DFT results

Compound	System	Functional	Remark	Result
W native oxide, modeled as a-WO3 with 4.1 OH/nm²	reaction O-H* + HfCl4 → O-HfCl3* + HCl at a full inhibitor layer of trimethoxy(propyl)silane (bound by Si(nPr)(OMe)3 + H* → SiC5H13O2* + CH4O; 2.0 per nm²), 1.46 nm² periodic slab, gas held at 10 Pa	transition-state theory on rev-vdW-DF2//r2SCAN+rVV10	not checked against measurements; a higher saddle may lie on the way; an unconfirmed saddle; one patch of a glass that a learned potential made; with estimated vibrations	Arrhenius activation energy of the reaction from the adsorbed state (250 °C) 1.34 eV; log10 of the rate constant of the reaction from the adsorbed state in s⁻¹ (250 °C) 0.2; log10 of the reverse rate constant in s⁻¹ (250 °C) 4.5; log10 of the reaction probability per collision (250 °C) -11.3
Cu2O(100) with bridging OH at an areal density of 5.6/nm², standing in for copper's native oxide	reaction O-H* + HfCl4 → O-HfCl3* + HCl at a full inhibitor layer of acetylacetone (enol) (bound by Hacac + OH* → C5H7O2* + H2O; 2.8 per nm²), less one molecule per cell,, 1.43 nm² periodic slab, gas held at 10 Pa	transition-state theory on optB88-vdW//r2SCAN+rVV10	not checked against measurements; the inhibitors move aside, over an unknown barrier; with estimated vibrations	Arrhenius activation energy of the reaction from the adsorbed state (250 °C) 1.11 eV; log10 of the reaction probability per collision (250 °C) 0.0
methylated a-SiO2 (SiOCH model) with 2.8 Si-CH3 and 1.4 OH per nm²	reaction O-H* + Ir(MeCp)(chd) → O-Ir(MeCp)(chd·H)* (Ir(MeCp)(chd) = (1,3-cyclohexadiene)(methylcyclopentadienyl)iridium), 1.45 nm² periodic slab, gas held at 10 Pa	transition-state theory on optB88-vdW//r2SCAN+rVV10	r2SCAN+rVV10 missed its lab check on sticking probabilities; one patch of a glass that a learned potential made; the slab may have a lower form	Arrhenius activation energy of the reaction from the adsorbed state (250 °C) 1.23 eV; log10 of the rate constant of the reaction from the adsorbed state in s⁻¹ (250 °C) -0.5; log10 of the reverse rate constant in s⁻¹ (250 °C) 2.8; log10 of the forward rate per site in s⁻¹, ignoring the reverse reaction (250 °C) -5.9
amorphous HfO2 with 6.7 OH per nm²	reaction O-H* + Y(MeCp)3 → O-Y(MeCp)2* + MeCpH (Y(MeCp)3 = tris(methylcyclopentadienyl)yttrium), 1.19 nm² cell, gas at 10 Pa	transition-state theory on r2SCAN+rVV10	this method missed its lab check on sticking probabilities; a lower path may exist; crowded by its periodic images; one patch of a glass that a learned potential made	Arrhenius activation energy of the reaction from the adsorbed state (250 °C) 0.51 eV; log10 of the prefactor of the reaction from the adsorbed state in s⁻¹ (250 °C) 12.6; log10 of the rate constant of the reaction from the adsorbed state in s⁻¹ (250 °C) 7.7
native oxide of Co metal (wurtzite CoO(0001) model, 5.7 bridging OH groups per nm²)	reaction [C2H3O2]* + MoCl5 → Cl* + [C2H3O2]MoCl4* at a full inhibitor layer of acetic acid (bound by AcOH + OH* → C2H3O2* + H2O; 5.7 per nm²), 1.40 nm² periodic slab, gas held at 10 Pa	transition-state theory on rev-vdW-DF2//r2SCAN+rVV10	not checked against measurements; from a constrained structure, not a true saddle; its electronic state is in doubt; the adsorbed precursor is ionized, so this holds only at about one per cell; the top may be a constrained point on the way into the layer; this method nearly closes the oxide's gap; with estimated vibrations	Arrhenius activation energy of the reaction from the adsorbed state (400 °C) 1.41 eV; log10 of the rate constant of the reaction from the adsorbed state in s⁻¹ (400 °C) 1.5; log10 of the forward rate per site in s⁻¹, ignoring the reverse reaction (400 °C) -5.1
bare W(110)	reaction HfCl4 → HfCl3* + Cl* at a full inhibitor layer of ethanol (bound by EtOH → C2H5O* + ½ H2; 6.7 per nm²), less one molecule per cell,, 1.48 nm² cell, gas at 10 Pa	transition-state theory on r2SCAN+rVV10	not checked against measurements; from a constrained structure, not a true saddle; the inhibitors move aside, over an unknown barrier; the reference layer relaxed to a lower form; the top may be a constrained point on the way into the layer; with estimated vibrations	Arrhenius activation energy of the reaction from the adsorbed state (250 °C) 0.39 eV; log10 of the prefactor of the reaction from the adsorbed state in s⁻¹ (250 °C) 11.6
bare RuO2(110) surface	reaction HfCl4 → HfCl3* + Cl*, 1.18 nm² periodic slab, gas held at 10 Pa	transition-state theory on rev-vdW-DF2//r2SCAN+rVV10	this method missed its lab check on sticking probabilities; its electronic state is in doubt; r2SCAN+rVV10's magnetism here may be an artefact	Arrhenius activation energy of the reaction from the adsorbed state (250 °C) 0.09 eV; log10 of the rate constant of the reaction from the adsorbed state in s⁻¹ (250 °C) 11.7; log10 of the reverse rate constant in s⁻¹ (250 °C) 3.2; log10 of the reaction probability per collision (250 °C) 0.0
amorphous Al2O3 with 7.2 OH per nm²	reaction [C6H6N]* + WOCl4 → Cl* + [C6H6N]WOCl3 at a full inhibitor layer of aniline (bound by aniline + OH* → C6H6N* + H2O; 4.5 per nm²), 1.11 nm² cell, gas at 10 Pa	transition-state theory on HSE06-D3(BJ)//r2SCAN+rVV10	not checked against measurements; from a constrained structure, not a true saddle; its electronic state is in doubt; one patch of a glass that a learned potential made; the constraint may raise the top; the slab has a lower form; with estimated vibrations	Arrhenius activation energy of the reaction from the adsorbed state (400 °C) 1.95 eV; log10 of the rate constant of the reaction from the adsorbed state in s⁻¹ (400 °C) -1.8